Simulation summary

When gaseous ZnH(SMe) (name: hydrido(methanethiolato)zinc) is calculated with binary-encounter-Bethe (BEB) theory on Hartree-Fock orbitals with an ωB97M-V threshold (remark: not checked against measurements), the Maxwell-averaged electron ionisation rate coefficient ⟨σv⟩ at Te = 2 eV is 4.6e-16 m³/s, the Maxwell-averaged electron ionisation rate coefficient ⟨σv⟩ at Te = 3 eV is 3.1e-15 m³/s, the Maxwell-averaged electron ionisation rate coefficient ⟨σv⟩ at Te = 5 eV is 1.7e-14 m³/s and the Maxwell-averaged electron ionisation rate coefficient ⟨σv⟩ at Te = 10 eV is 7.9e-14 m³/s.

We ran binary-encounter-Bethe (BEB) theory on Hartree-Fock orbitals with an ωB97M-V threshold on gaseous InMe2(NHMe) (name: dimethyl(methylamido)indium) (remark: not checked against measurements) and found that its Maxwell-averaged electron ionisation rate coefficient ⟨σv⟩ at Te = 2 eV is 6.2e-16 m³/s, its Maxwell-averaged electron ionisation rate coefficient ⟨σv⟩ at Te = 3 eV is 4e-15 m³/s, its Maxwell-averaged electron ionisation rate coefficient ⟨σv⟩ at Te = 5 eV is 2.3e-14 m³/s and its Maxwell-averaged electron ionisation rate coefficient ⟨σv⟩ at Te = 10 eV is 1.1e-13 m³/s.

We ran binary-encounter-Bethe (BEB) theory on Hartree-Fock orbitals with an ωB97M-V threshold on gaseous ScH(NHMe)2 (name: hydridobis(methylamido)scandium) (remark: not checked against measurements; Hartree-Fock's electronic state may differ from DFT's) and found that its Maxwell-averaged electron ionisation rate coefficient ⟨σv⟩ at Te = 2 eV is 5.8e-16 m³/s, its Maxwell-averaged electron ionisation rate coefficient ⟨σv⟩ at Te = 3 eV is 4e-15 m³/s, its Maxwell-averaged electron ionisation rate coefficient ⟨σv⟩ at Te = 5 eV is 2.3e-14 m³/s and its Maxwell-averaged electron ionisation rate coefficient ⟨σv⟩ at Te = 10 eV is 1.1e-13 m³/s.

When gaseous BF2(NH3) (name: amminedifluoroboron) is calculated with binary-encounter-Bethe (BEB) theory on Hartree-Fock orbitals with an ωB97M-V threshold (remark: not checked against measurements), the Maxwell-averaged electron ionisation rate coefficient ⟨σv⟩ at Te = 2 eV is 4.4e-16 m³/s, the Maxwell-averaged electron ionisation rate coefficient ⟨σv⟩ at Te = 3 eV is 2e-15 m³/s, the Maxwell-averaged electron ionisation rate coefficient ⟨σv⟩ at Te = 5 eV is 8.5e-15 m³/s and the Maxwell-averaged electron ionisation rate coefficient ⟨σv⟩ at Te = 10 eV is 3.9e-14 m³/s.

When gaseous PCl2(OtBu) (name: (tert-butoxy)dichlorophosphine) is calculated with binary-encounter-Bethe (BEB) theory on Hartree-Fock orbitals with an ωB97M-V threshold (remark: not checked against measurements), the Maxwell-averaged electron ionisation rate coefficient ⟨σv⟩ at Te = 2 eV is 3.1e-16 m³/s, the Maxwell-averaged electron ionisation rate coefficient ⟨σv⟩ at Te = 3 eV is 2.9e-15 m³/s, the Maxwell-averaged electron ionisation rate coefficient ⟨σv⟩ at Te = 5 eV is 2.2e-14 m³/s and the Maxwell-averaged electron ionisation rate coefficient ⟨σv⟩ at Te = 10 eV is 1.3e-13 m³/s.

We ran binary-encounter-Bethe (BEB) theory on Hartree-Fock orbitals with an ωB97M-V threshold on gaseous SbOBr2 (name: dibromooxoantimony) (remark: not checked against measurements; its ionization threshold is unsure) and found that its Maxwell-averaged electron ionisation rate coefficient ⟨σv⟩ at Te = 2 eV is 3.2e-16 m³/s, its Maxwell-averaged electron ionisation rate coefficient ⟨σv⟩ at Te = 3 eV is 2.8e-15 m³/s, its Maxwell-averaged electron ionisation rate coefficient ⟨σv⟩ at Te = 5 eV is 1.9e-14 m³/s and its Maxwell-averaged electron ionisation rate coefficient ⟨σv⟩ at Te = 10 eV is 9.4e-14 m³/s.

When gaseous C2F5CH=CH2 (name: 3,3,4,4,4-pentafluoro-1-butene) is calculated with binary-encounter-Bethe (BEB) theory on Hartree-Fock orbitals with an ωB97M-V threshold (remark: not checked against measurements), the Maxwell-averaged electron ionisation rate coefficient ⟨σv⟩ at Te = 2 eV is 6.4e-17 m³/s, the Maxwell-averaged electron ionisation rate coefficient ⟨σv⟩ at Te = 3 eV is 6.9e-16 m³/s, the Maxwell-averaged electron ionisation rate coefficient ⟨σv⟩ at Te = 5 eV is 6.2e-15 m³/s and the Maxwell-averaged electron ionisation rate coefficient ⟨σv⟩ at Te = 10 eV is 4.6e-14 m³/s.

When gaseous ZrI3 (name: zirconium triiodide) is calculated with binary-encounter-Bethe (BEB) theory on Hartree-Fock orbitals with an ωB97M-V threshold (remark: not checked against measurements; Hartree-Fock's electronic state may differ from DFT's), the Maxwell-averaged electron ionisation rate coefficient ⟨σv⟩ at Te = 2 eV is 1e-15 m³/s, the Maxwell-averaged electron ionisation rate coefficient ⟨σv⟩ at Te = 3 eV is 7.4e-15 m³/s, the Maxwell-averaged electron ionisation rate coefficient ⟨σv⟩ at Te = 5 eV is 4.1e-14 m³/s and the Maxwell-averaged electron ionisation rate coefficient ⟨σv⟩ at Te = 10 eV is 1.8e-13 m³/s.

We ran binary-encounter-Bethe (BEB) theory on Hartree-Fock orbitals with an ωB97M-V threshold on gaseous InMe(SMe) (name: (methanethiolato)(methyl)indium) (remark: not checked against measurements) and found that its Maxwell-averaged electron ionisation rate coefficient ⟨σv⟩ at Te = 2 eV is 9.6e-16 m³/s, its Maxwell-averaged electron ionisation rate coefficient ⟨σv⟩ at Te = 3 eV is 5.5e-15 m³/s, its Maxwell-averaged electron ionisation rate coefficient ⟨σv⟩ at Te = 5 eV is 2.7e-14 m³/s and its Maxwell-averaged electron ionisation rate coefficient ⟨σv⟩ at Te = 10 eV is 1.2e-13 m³/s.

We ran binary-encounter-Bethe (BEB) theory on Hartree-Fock orbitals with an ωB97M-V threshold on gaseous La(tBu)Cl2 (name: (tert-butyl)dichlorolanthanum) (remark: not checked against measurements; Hartree-Fock's electronic state may differ from DFT's) and found that its Maxwell-averaged electron ionisation rate coefficient ⟨σv⟩ at Te = 2 eV is 8.4e-16 m³/s, its Maxwell-averaged electron ionisation rate coefficient ⟨σv⟩ at Te = 3 eV is 5.7e-15 m³/s, its Maxwell-averaged electron ionisation rate coefficient ⟨σv⟩ at Te = 5 eV is 3.3e-14 m³/s and its Maxwell-averaged electron ionisation rate coefficient ⟨σv⟩ at Te = 10 eV is 1.6e-13 m³/s.

When gaseous SiH2(NHMe2) (name: (dimethylamine)dihydridosilicon) is calculated with binary-encounter-Bethe (BEB) theory on Hartree-Fock orbitals with an ωB97M-V threshold (remark: not checked against measurements), the Maxwell-averaged electron ionisation rate coefficient ⟨σv⟩ at Te = 2 eV is 1.2e-15 m³/s, the Maxwell-averaged electron ionisation rate coefficient ⟨σv⟩ at Te = 3 eV is 6.1e-15 m³/s, the Maxwell-averaged electron ionisation rate coefficient ⟨σv⟩ at Te = 5 eV is 2.7e-14 m³/s and the Maxwell-averaged electron ionisation rate coefficient ⟨σv⟩ at Te = 10 eV is 1.1e-13 m³/s.

When gaseous Si(iBu)Cl3 (name: trichloro(isobutyl)silane) is calculated with binary-encounter-Bethe (BEB) theory on Hartree-Fock orbitals with an ωB97M-V threshold (remark: not checked against measurements), the Maxwell-averaged electron ionisation rate coefficient ⟨σv⟩ at Te = 2 eV is 2.4e-16 m³/s, the Maxwell-averaged electron ionisation rate coefficient ⟨σv⟩ at Te = 3 eV is 2.7e-15 m³/s, the Maxwell-averaged electron ionisation rate coefficient ⟨σv⟩ at Te = 5 eV is 2.3e-14 m³/s and the Maxwell-averaged electron ionisation rate coefficient ⟨σv⟩ at Te = 10 eV is 1.4e-13 m³/s.

We ran binary-encounter-Bethe (BEB) theory on Hartree-Fock orbitals with an ωB97M-V threshold on gaseous SiCl2(SH) (name: dichloro(sulfanyl)silicon) (remark: not checked against measurements) and found that its Maxwell-averaged electron ionisation rate coefficient ⟨σv⟩ at Te = 2 eV is 3.7e-16 m³/s, its Maxwell-averaged electron ionisation rate coefficient ⟨σv⟩ at Te = 3 eV is 2.8e-15 m³/s, its Maxwell-averaged electron ionisation rate coefficient ⟨σv⟩ at Te = 5 eV is 1.8e-14 m³/s and its Maxwell-averaged electron ionisation rate coefficient ⟨σv⟩ at Te = 10 eV is 9.3e-14 m³/s.

We ran binary-encounter-Bethe (BEB) theory on Hartree-Fock orbitals with an ωB97M-V threshold on gaseous Sn(OAc)2 (name: bis(acetato)tin) (remark: not checked against measurements) and found that its Maxwell-averaged electron ionisation rate coefficient ⟨σv⟩ at Te = 2 eV is 2.9e-16 m³/s, its Maxwell-averaged electron ionisation rate coefficient ⟨σv⟩ at Te = 3 eV is 2.4e-15 m³/s, its Maxwell-averaged electron ionisation rate coefficient ⟨σv⟩ at Te = 5 eV is 1.7e-14 m³/s and its Maxwell-averaged electron ionisation rate coefficient ⟨σv⟩ at Te = 10 eV is 9.8e-14 m³/s.

We ran binary-encounter-Bethe (BEB) theory on Hartree-Fock orbitals with an ωB97M-V threshold on gaseous Ta(NEt2)2 (name: bis(diethylamido)tantalum) (remark: not checked against measurements; Hartree-Fock's electronic state may differ from DFT's) and found that its Maxwell-averaged electron ionisation rate coefficient ⟨σv⟩ at Te = 2 eV is 2.7e-15 m³/s, its Maxwell-averaged electron ionisation rate coefficient ⟨σv⟩ at Te = 3 eV is 1.2e-14 m³/s, its Maxwell-averaged electron ionisation rate coefficient ⟨σv⟩ at Te = 5 eV is 5.6e-14 m³/s and its Maxwell-averaged electron ionisation rate coefficient ⟨σv⟩ at Te = 10 eV is 2.4e-13 m³/s.

When gaseous HfBr2 (name: hafnium dibromide) is calculated with binary-encounter-Bethe (BEB) theory on Hartree-Fock orbitals with an ωB97M-V threshold (remark: not checked against measurements; Hartree-Fock's electronic state may differ from DFT's; spin-contaminated), the Maxwell-averaged electron ionisation rate coefficient ⟨σv⟩ at Te = 2 eV is 7.3e-16 m³/s, the Maxwell-averaged electron ionisation rate coefficient ⟨σv⟩ at Te = 3 eV is 4.8e-15 m³/s, the Maxwell-averaged electron ionisation rate coefficient ⟨σv⟩ at Te = 5 eV is 2.6e-14 m³/s and the Maxwell-averaged electron ionisation rate coefficient ⟨σv⟩ at Te = 10 eV is 1.1e-13 m³/s.

We ran binary-encounter-Bethe (BEB) theory on Hartree-Fock orbitals with an ωB97M-V threshold on gaseous Hf(NMe2)3(OEt) (name: tris(dimethylamido)(ethoxo)hafnium) (remark: not checked against measurements; Hartree-Fock's electronic state may differ from DFT's) and found that its Maxwell-averaged electron ionisation rate coefficient ⟨σv⟩ at Te = 2 eV is 1e-15 m³/s, its Maxwell-averaged electron ionisation rate coefficient ⟨σv⟩ at Te = 3 eV is 7.1e-15 m³/s, its Maxwell-averaged electron ionisation rate coefficient ⟨σv⟩ at Te = 5 eV is 4.3e-14 m³/s and its Maxwell-averaged electron ionisation rate coefficient ⟨σv⟩ at Te = 10 eV is 2.3e-13 m³/s.

When gaseous PbI3 (name: lead triiodide) is calculated with binary-encounter-Bethe (BEB) theory on Hartree-Fock orbitals with an ωB97M-V threshold (remark: not checked against measurements; too low, as an outer core shell is left out), the Maxwell-averaged electron ionisation rate coefficient ⟨σv⟩ at Te = 2 eV is 1.1e-15 m³/s, the Maxwell-averaged electron ionisation rate coefficient ⟨σv⟩ at Te = 3 eV is 7.6e-15 m³/s, the Maxwell-averaged electron ionisation rate coefficient ⟨σv⟩ at Te = 5 eV is 4.2e-14 m³/s and the Maxwell-averaged electron ionisation rate coefficient ⟨σv⟩ at Te = 10 eV is 1.8e-13 m³/s.

When gaseous AgCl(NH3) (name: amminechlorosilver) is calculated with binary-encounter-Bethe (BEB) theory on Hartree-Fock orbitals with an ωB97M-V threshold (remark: not checked against measurements; Hartree-Fock's electronic state may differ from DFT's), the Maxwell-averaged electron ionisation rate coefficient ⟨σv⟩ at Te = 2 eV is 5.8e-16 m³/s, the Maxwell-averaged electron ionisation rate coefficient ⟨σv⟩ at Te = 3 eV is 3.8e-15 m³/s, the Maxwell-averaged electron ionisation rate coefficient ⟨σv⟩ at Te = 5 eV is 2.1e-14 m³/s and the Maxwell-averaged electron ionisation rate coefficient ⟨σv⟩ at Te = 10 eV is 9.3e-14 m³/s.

When gaseous TeI (name: tellurium monoiodide) is calculated with binary-encounter-Bethe (BEB) theory on Hartree-Fock orbitals with an ωB97M-V threshold (remark: not checked against measurements), the Maxwell-averaged electron ionisation rate coefficient ⟨σv⟩ at Te = 2 eV is 8e-16 m³/s, the Maxwell-averaged electron ionisation rate coefficient ⟨σv⟩ at Te = 3 eV is 5.1e-15 m³/s, the Maxwell-averaged electron ionisation rate coefficient ⟨σv⟩ at Te = 5 eV is 2.6e-14 m³/s and the Maxwell-averaged electron ionisation rate coefficient ⟨σv⟩ at Te = 10 eV is 1e-13 m³/s.

We ran binary-encounter-Bethe (BEB) theory on Hartree-Fock orbitals with an ωB97M-V threshold on gaseous Ta(iPr)F4 (name: tetrafluoro(isopropyl)tantalum) (remark: not checked against measurements; Hartree-Fock's electronic state may differ from DFT's) and found that its Maxwell-averaged electron ionisation rate coefficient ⟨σv⟩ at Te = 2 eV is 1.1e-16 m³/s, its Maxwell-averaged electron ionisation rate coefficient ⟨σv⟩ at Te = 3 eV is 1.2e-15 m³/s, its Maxwell-averaged electron ionisation rate coefficient ⟨σv⟩ at Te = 5 eV is 1e-14 m³/s and its Maxwell-averaged electron ionisation rate coefficient ⟨σv⟩ at Te = 10 eV is 6.9e-14 m³/s.

When gaseous GeCl3(OSiH3) (name: trichloro(siloxy)germane) is calculated with binary-encounter-Bethe (BEB) theory on Hartree-Fock orbitals with an ωB97M-V threshold (remark: not checked against measurements), the Maxwell-averaged electron ionisation rate coefficient ⟨σv⟩ at Te = 2 eV is 2e-16 m³/s, the Maxwell-averaged electron ionisation rate coefficient ⟨σv⟩ at Te = 3 eV is 2.2e-15 m³/s, the Maxwell-averaged electron ionisation rate coefficient ⟨σv⟩ at Te = 5 eV is 1.8e-14 m³/s and the Maxwell-averaged electron ionisation rate coefficient ⟨σv⟩ at Te = 10 eV is 1.1e-13 m³/s.

We ran binary-encounter-Bethe (BEB) theory on Hartree-Fock orbitals with an ωB97M-V threshold on gaseous Mo(CO)2(PMe3) (name: dicarbonyl(trimethylphosphine)molybdenum) (remark: not checked against measurements; Hartree-Fock's electronic state may differ from DFT's) and found that its Maxwell-averaged electron ionisation rate coefficient ⟨σv⟩ at Te = 2 eV is 2.3e-15 m³/s, its Maxwell-averaged electron ionisation rate coefficient ⟨σv⟩ at Te = 3 eV is 1.1e-14 m³/s, its Maxwell-averaged electron ionisation rate coefficient ⟨σv⟩ at Te = 5 eV is 4.7e-14 m³/s and its Maxwell-averaged electron ionisation rate coefficient ⟨σv⟩ at Te = 10 eV is 2e-13 m³/s.

When gaseous Ru(dmae)2 (name: bis(2-dimethylaminoethoxo)ruthenium) is calculated with binary-encounter-Bethe (BEB) theory on Hartree-Fock orbitals with an ωB97M-V threshold (remark: not checked against measurements; Hartree-Fock's electronic state may differ from DFT's; a ground state's spin is unsure), the Maxwell-averaged electron ionisation rate coefficient ⟨σv⟩ at Te = 2 eV is 1.5e-15 m³/s, the Maxwell-averaged electron ionisation rate coefficient ⟨σv⟩ at Te = 3 eV is 8.4e-15 m³/s, the Maxwell-averaged electron ionisation rate coefficient ⟨σv⟩ at Te = 5 eV is 4.6e-14 m³/s and the Maxwell-averaged electron ionisation rate coefficient ⟨σv⟩ at Te = 10 eV is 2.3e-13 m³/s.

We ran binary-encounter-Bethe (BEB) theory on Hartree-Fock orbitals with an ωB97M-V threshold on gaseous Zn(acac)2 (name: bis(acetylacetonato)zinc) (remark: not checked against measurements) and found that its Maxwell-averaged electron ionisation rate coefficient ⟨σv⟩ at Te = 2 eV is 7.5e-16 m³/s, its Maxwell-averaged electron ionisation rate coefficient ⟨σv⟩ at Te = 3 eV is 5.2e-15 m³/s, its Maxwell-averaged electron ionisation rate coefficient ⟨σv⟩ at Te = 5 eV is 3.2e-14 m³/s and its Maxwell-averaged electron ionisation rate coefficient ⟨σv⟩ at Te = 10 eV is 1.8e-13 m³/s.

When gaseous AlMe2(NiPr2) (name: (diisopropylamido)dimethylaluminium) is calculated with binary-encounter-Bethe (BEB) theory on Hartree-Fock orbitals with an ωB97M-V threshold (remark: not checked against measurements), the Maxwell-averaged electron ionisation rate coefficient ⟨σv⟩ at Te = 2 eV is 7e-16 m³/s, the Maxwell-averaged electron ionisation rate coefficient ⟨σv⟩ at Te = 3 eV is 5.1e-15 m³/s, the Maxwell-averaged electron ionisation rate coefficient ⟨σv⟩ at Te = 5 eV is 3.3e-14 m³/s and the Maxwell-averaged electron ionisation rate coefficient ⟨σv⟩ at Te = 10 eV is 1.8e-13 m³/s.

We ran binary-encounter-Bethe (BEB) theory on Hartree-Fock orbitals with an ωB97M-V threshold on gaseous WH (name: tungsten monohydride) (remark: not checked against measurements; its ionization threshold is unsure; Hartree-Fock's electronic state may differ from DFT's) and found that its Maxwell-averaged electron ionisation rate coefficient ⟨σv⟩ at Te = 2 eV is 6.9e-16 m³/s, its Maxwell-averaged electron ionisation rate coefficient ⟨σv⟩ at Te = 3 eV is 4e-15 m³/s, its Maxwell-averaged electron ionisation rate coefficient ⟨σv⟩ at Te = 5 eV is 1.9e-14 m³/s and its Maxwell-averaged electron ionisation rate coefficient ⟨σv⟩ at Te = 10 eV is 7.2e-14 m³/s.

When gaseous ZnCl2(py) (name: dichloro(pyridine)zinc) is calculated with binary-encounter-Bethe (BEB) theory on Hartree-Fock orbitals with an ωB97M-V threshold (remark: not checked against measurements), the Maxwell-averaged electron ionisation rate coefficient ⟨σv⟩ at Te = 2 eV is 3.9e-16 m³/s, the Maxwell-averaged electron ionisation rate coefficient ⟨σv⟩ at Te = 3 eV is 3.5e-15 m³/s, the Maxwell-averaged electron ionisation rate coefficient ⟨σv⟩ at Te = 5 eV is 2.4e-14 m³/s and the Maxwell-averaged electron ionisation rate coefficient ⟨σv⟩ at Te = 10 eV is 1.3e-13 m³/s.

We ran binary-encounter-Bethe (BEB) theory on Hartree-Fock orbitals with an ωB97M-V threshold on gaseous GaMe(OiPr) (name: isopropoxo(methyl)gallium) (remark: not checked against measurements) and found that its Maxwell-averaged electron ionisation rate coefficient ⟨σv⟩ at Te = 2 eV is 5.1e-16 m³/s, its Maxwell-averaged electron ionisation rate coefficient ⟨σv⟩ at Te = 3 eV is 3.3e-15 m³/s, its Maxwell-averaged electron ionisation rate coefficient ⟨σv⟩ at Te = 5 eV is 2e-14 m³/s and its Maxwell-averaged electron ionisation rate coefficient ⟨σv⟩ at Te = 10 eV is 1e-13 m³/s.

When gaseous HiPr-amd (name: N,N'-diisopropylacetamidine) is calculated with binary-encounter-Bethe (BEB) theory on Hartree-Fock orbitals with an ωB97M-V threshold (remark: not checked against measurements), the Maxwell-averaged electron ionisation rate coefficient ⟨σv⟩ at Te = 2 eV is 6e-16 m³/s, the Maxwell-averaged electron ionisation rate coefficient ⟨σv⟩ at Te = 3 eV is 4.4e-15 m³/s, the Maxwell-averaged electron ionisation rate coefficient ⟨σv⟩ at Te = 5 eV is 2.9e-14 m³/s and the Maxwell-averaged electron ionisation rate coefficient ⟨σv⟩ at Te = 10 eV is 1.6e-13 m³/s.

When gaseous GaHCl (name: chlorohydridogallium) is calculated with binary-encounter-Bethe (BEB) theory on Hartree-Fock orbitals with an ωB97M-V threshold (remark: not checked against measurements), the Maxwell-averaged electron ionisation rate coefficient ⟨σv⟩ at Te = 2 eV is 2.6e-16 m³/s, the Maxwell-averaged electron ionisation rate coefficient ⟨σv⟩ at Te = 3 eV is 1.9e-15 m³/s, the Maxwell-averaged electron ionisation rate coefficient ⟨σv⟩ at Te = 5 eV is 1.1e-14 m³/s and the Maxwell-averaged electron ionisation rate coefficient ⟨σv⟩ at Te = 10 eV is 5.3e-14 m³/s.

We ran binary-encounter-Bethe (BEB) theory on Hartree-Fock orbitals with an ωB97M-V threshold on gaseous AlMe(NH2) (name: amido(methyl)aluminium) (remark: not checked against measurements) and found that its Maxwell-averaged electron ionisation rate coefficient ⟨σv⟩ at Te = 2 eV is 7.6e-16 m³/s, its Maxwell-averaged electron ionisation rate coefficient ⟨σv⟩ at Te = 3 eV is 3.9e-15 m³/s, its Maxwell-averaged electron ionisation rate coefficient ⟨σv⟩ at Te = 5 eV is 1.8e-14 m³/s and its Maxwell-averaged electron ionisation rate coefficient ⟨σv⟩ at Te = 10 eV is 7.6e-14 m³/s.